First-principles data

r2SCAN+rVV10 run on H-containing amorphous SiBCN (8 at.% H, simulated as Si28B24N54C8H10), one Kr atom, lowest-energy site in one cell, centered 3.1 Å from the nearest atom of the pristine glass, shortest contact Kr–H 3.17 Å (remark: not checked against measurements; the glass is a bond-switching model; bonds of the glass change; counted from a lower form of the glass) finished: insertion energy (from the gas phase, negative when bound) = -0.29 eV, zero-point energy correction to the solution energy = 0.01 eV